DFT results

1. TiPtZn (Cmcm), on the lattice of HfPtZn: r2SCAN meta-GGA D(E) averaged from about 0.2 eV below to about 0.2 eV above E$_{F}$ 0.604 states/eV per atom, free-carrier plasma energy averaged over all directions 3.212 eV, directionally averaged resistivity–mean free path product 17.23 10⁻¹⁶ Ω m²
2. Ga$_{2}$NSb (#26), uniaxial [100] strain of +2.4%: r²SCAN+SOC D(E) averaged from about 0.2 eV below to about 0.2 eV above E$_{F}$ 0.142 states/eV per atom
3. AgAl4 (I4/mmm): WC D(E) averaged from about 0.2 eV below to about 0.2 eV above E$_{F}$ 0.332 states/eV per atom
4. PdPt$_{2}$Bi$_{2}$ (#166), biaxial ε$_{∥}$ = -2%, (0001) plane: r²SCAN+SOC D(E) averaged from about 0.2 eV below to about 0.2 eV above E$_{F}$ 0.461 states/eV per atom, elastic strain energy 8.658 meV atom⁻¹, average in-plane stress (σ$_{xx}$ + σ$_{yy}$)/2 (tensile > 0) -3.123 GPa
5. AlTe (Fm-3m), -1.5% uniaxial strain along [001]: DFT (PBEsol) D(E) averaged from about 0.2 eV below to about 0.2 eV above E$_{F}$ 0.435 states/eV per atom, Fermi velocity averaged over the Fermi surface 9.949 10⁵ m/s, elastic strain energy 1.785 meV atom⁻¹, uniaxial stress (tension positive) -1.699 GPa
6. Cd$_{2}$LaS$_{3}$ (#164): HSE06 hybrid DFT D(E) averaged from about 0.2 eV below to about 0.2 eV above E$_{F}$ 0.345 states/eV per atom, arithmetic mean of the Voigt and Reuss shear moduli 24.83 GPa, VRH Young's modulus 64.96 GPa, C11 79.92 GPa, C12 37.32 GPa, C13 42.22 GPa
7. Ru$_{5}$Pt$_{3}$ (#38): HSEsol D(E) averaged from about 0.2 eV below to about 0.2 eV above E$_{F}$ 0.893 states/eV per atom
8. PdNiGe$_{2}$Si$_{2}$ (#166): OFR2 D(E) averaged from about 0.2 eV below to about 0.2 eV above E$_{F}$ 0.350 states/eV per atom
9. HfTi$_{2}$Ga (#123): r2SCAN meta-GGA D(E) averaged from about 0.2 eV below to about 0.2 eV above E$_{F}$ 0.908 states/eV per atom, free-carrier plasma energy averaged over all directions 3.551 eV, ω$_{p}$ (basal plane) 3.504 eV, c-axis Drude plasma frequency 3.643 eV, directionally averaged resistivity–mean free path product 12.68 10⁻¹⁶ Ω m², resistivity–mean free path product in the basal plane 12.99 10⁻¹⁶ Ω m²
10. LaNiCuGa (R3m), -3% uniaxial strain along [1-100]: HSE03 D(E) averaged from about 0.2 eV below to about 0.2 eV above E$_{F}$ 0.593 states/eV per atom, Fermi velocity averaged over the Fermi surface 4.486 10⁵ m/s, elastic strain energy 5.007 meV atom⁻¹, uniaxial stress (tension positive) -3.154 GPa
11. V$_{3}$Mo (#225): r²SCAN+SOC D(E) averaged from about 0.2 eV below to about 0.2 eV above E$_{F}$ 1.407 states/eV per atom
12. MoAlSi (#153): HSE06 hybrid DFT D(E) averaged from about 0.2 eV below to about 0.2 eV above E$_{F}$ 0.426 states/eV per atom